compound & space group & case & theory & remark & result \\
\hline
orthorhombic CGeSi$_2$ & Pmn2$_1$ & - & RPBE & - & average DOS within approximately ±0.4 eV of the Fermi level 0.130 states/eV per atom \\
cubic GaLiMg$_2$ & Fm$\bar{3}$m & aluminum at the lithium position, 1/8 substitution & r2SCAN+rVV10 & doubtful: the k-mesh, or the interpolation on it, may be too coarse & average DOS within approximately ±0.4 eV of the Fermi level 0.215 states/eV per atom \\
2H-Ag & - & germanium at a substitutional site, 1/36 substitution & r²SCAN & - & average DOS within approximately ±0.4 eV of the Fermi level 0.266 states/eV per atom \\
CoS2 & Pa-3 & Cl substituting for S, 1 in 16 & PBEsol & - & average DOS within approximately ±0.4 eV of the Fermi level 0.577 states/eV per atom; electron spin polarization in an energy window around E$_F$ 17.79 %; net spin magnetic moment per cell 5.613 μ_B; maximum local spin moment 0.786 μ_B \\
CaCu5-type Cu$_5$Sr & - & - & PW91 & - & average DOS within approximately ±0.4 eV of the Fermi level 0.412 states/eV per atom \\
AlCV$_2$ MAX phase & P6$_3$/mmc & nitrogen at the carbon position, 1/8 substitution & r2SCAN+D3(BJ)-ATM & - & average DOS within approximately ±0.4 eV of the Fermi level 0.534 states/eV per atom \\
rhombohedral CuZn & R$\bar{3}$m & indium at the zinc position, 1/16 substitution & vdW-DF2 & - & average DOS within approximately ±0.4 eV of the Fermi level 0.253 states/eV per atom \\
Sn2GeSi & P3m1 & - & r²SCAN & - & average DOS within approximately ±0.4 eV of the Fermi level 0.114 states/eV per atom \\
HfZr2CN2 & P-3m1 & Si substituting for C, 1 in 4 & r²SCAN & - & average DOS within approximately ±0.4 eV of the Fermi level 0.287 states/eV per atom \\
Heusler Co$_2$GaMn & - & zinc at the gallium position, 1/8 substitution & PBE & doubtful & average DOS within approximately ±0.4 eV of the Fermi level 0.689 states/eV per atom; electron spin polarization in an energy window around E$_F$ 54.10 % \\
MoPt2-type Ni$_2$V & - & - & LDA & - & average DOS within approximately ±0.4 eV of the Fermi level 0.812 states/eV per atom \\
rhombohedral AgBi$_2$IrLu$_2$ & R3m & palladium at the silver position, 1/4 substitution & PBE & - & average DOS within approximately ±0.4 eV of the Fermi level 0.174 states/eV per atom \\
trigonal Al$_3$AsGa$_5$N$_3$Sb$_4$ & P3m1 & - & PBE & - & average DOS within approximately ±0.4 eV of the Fermi level 0.223 states/eV per atom \\
orthorhombic CV & Immm & - & PBE & - & average DOS within approximately ±0.4 eV of the Fermi level 0.575 states/eV per atom \\
hexagonal AlC$_2$Ta$_3$ & P6$_3$/mmc & tungsten at the tantalum position (6-fold site), x_W = 5.56% & PBEsol & - & average DOS within approximately ±0.4 eV of the Fermi level 0.225 states/eV per atom \\
trigonal AsGa$_3$Sb$_2$ & P3m1 & sulfur at the antimony position (site 2 of 2), 1/8 substitution & WC & - & average DOS within approximately ±0.4 eV of the Fermi level 0.117 states/eV per atom \\